Calculated properties

Crystal & Case & Method & Remark & Result \\
\hline
zinc oxide & complex formed by an Ag substitutional on Zn and a vacant Zn site, +1 charge state, S = 1, near-C1 symmetry & PBEsol on HSE06 geometries & the ground state is unsure & summed spin population Σρ(Ag) 0.00 electrons; summed spin population Σρ(O) 1.72 electrons; summed spin population Σρ(Zn) 0.28 electrons \\
aluminum nitride & Ag substitutional on Al, charge state +1, total spin 3/2, approximate point group C3v & HSE06 & - & summed spin population Σρ(Ag) 0.56 electrons; summed spin population Σρ(Al) 0.04 electrons; summed spin population Σρ(N) 2.40 electrons \\